Formula	Symmetry	System	Functional	Result	experiment
Ti4Ta2C5	C2/m	(10-1)-oriented surface	DFT-r2SCAN	work function 3.8 eV	-
TaVO4	I41md	-	r²SCAN+U	density 7.38 g/cm³; energy above competing phases -46 meV/atom	-
AgZn2InSe4	Pmn21	-	r²SCAN+rVV10	bulk modulus 60 GPa	-
PdSe2	C2/c	-	DFT-r2SCAN	density 6.96 g/cm³; energy above competing phases -36 meV/atom; cohesive energy 3.37 eV/atom	PdSe2 (distorted pyrite-type orthorhombic, Pbca): density = 6.77 g/cm³
HfTe4	P4/mcc	-	r²SCAN, Reuss's bound at 300 K	Reuss bulk modulus at 300 K by r2SCAN 28.6 GPa	-
BaMn2Bi2	P-3m1	(01-11)-oriented surface	DFT-r2SCAN	surface energy 0.6 J/m²	-
Pt2Te3	R-3m	-	rev-vdW-DF2	density 10.61 g/cm³; energy above competing phases -2 meV/atom; states at Fermi level 0.29 per eV per atom	-
Mg2GaSbN4	Pc	temperature: 300	DFT-HSE06	lattice thermal conductivity along c at 300 K by the Boltzmann equation in HSE06 55.59 W/(m K)	-